First-principles data

Mg2AlSbN4 [Pmn21] by r²SCAN → formation energy from the elements -0.81 eV atom⁻¹
K2Pd3Se4 [Fddd], temperature: 600, doping: 19 by scattering in proportion to the density of states in r2SCAN with spin-orbit coupling → Seebeck coefficient at 600 K and an electron concentration of 10¹⁹ cm⁻³ (scattering rate proportional to the DOS) -431 μV K⁻¹, Seebeck coefficient α at nh = 10¹⁹ cm⁻³ and T = 600 K with relaxation time τ ∝ 1/DOS 450 μV K⁻¹
Li2MgGeS4 [I-4] by r²SCAN → mass density 2.37 g/cm³, formation energy ΔEcp relative to the most competing phases 2 meV atom⁻¹, cohesive energy 3.77 eV atom⁻¹
YAlSe3 [Pm] by Boltzmann equation in r2SCAN → relative coherence contribution to the lattice thermal conductivity at room temperature (BTE, r2SCAN) 7.00 %, lattice thermal conductivity anisotropy ratio κ_max/κ_min at room temperature (BTE, r2SCAN) 4.28, lowest directional κL at room temperature (r2SCAN, phonon BTE) 0.71 W/mK, ⟨Γ/ω⟩ (phonon BTE, r2SCAN, 300 K) 3.30 %, r2SCAN direction-averaged lattice thermal conductivity κL at room temperature 1.6 W/mK
ThTiO4 [I41/amd] by the RPA on formation and cohesion (on r2SCAN's orbitals) (remark: from hcp Ti) → formation energy in the random phase approximation -3.56 eV atom⁻¹
Sc2Pt3Al5 [Cmc21] by r²SCAN → G 47 GPa, elastic modulus 125 GPa
brookite TiO2, gap: G0W0, wavelength: 589, thickness: 500 by G0W0@r2SCAN → computed Eg (G0W0, target gap for shifting the spectrum) 3.97 eV [expt.: band gap = 3.3 eV (brookite, approximate value)]
TaNbO5 [Pnma] by Boltzmann equation in the hybrid HSE06 → average phonon broadening relative to mode frequency at room temperature from the BTE with the HSE06 hybrid functional 9.27 %
Cu3NbO4 [I-42m] by HSE → computed min. direct gap 1.44 eV
HfTaRe2 [Fm-3m], (331) face by r²SCAN → work function 4.27 eV
double perovskite NaLaMgWO6 [C2/m] by r²SCAN → net spin moment 0.00 Bohr magnetons per atom
Sc3GaO6 [R-3] by Boltzmann equation in r2SCAN → relative coherence contribution to the lattice thermal conductivity at room temperature (BTE, r2SCAN) 6.36 %, lattice thermal conductivity anisotropy ratio κ_max/κ_min at room temperature (BTE, r2SCAN) 1.09, lowest directional κL at room temperature (r2SCAN, phonon BTE) 12.03 W/mK, ⟨Γ/ω⟩ (phonon BTE, r2SCAN, 300 K) 1.53 %, lattice thermal conductivity (κxx + κyy + κzz)/3 at room temperature (r2SCAN, BTE) 12.73 W/mK, r²SCAN κl,avg at room temperature and grain size d = 20 nm 4.63 W/mK